First-principles data

a-InGaZnO₄ model prepared by cooling at 270 K/ps, O atom (bonded to 1 In, 1 Ga and 1 Zn; 3.43 Å from the defect) at an O vacancy holding one H (charge +1; as H on metal; the missing O was bonded to 1 In, 1 Ga and 2 Zn; nearest metals Ga at 1.9 Å, Zn at 2.0 Å, In at 2.1 Å, Zn at 2.6 Å and Ga at 3.5 Å)
functional: HSE06 on r²SCAN geometries
remark: such values missed their lab check; a learned potential made the glass
¹⁷O quadrupolar coupling constant C_Q: 5.79 MHz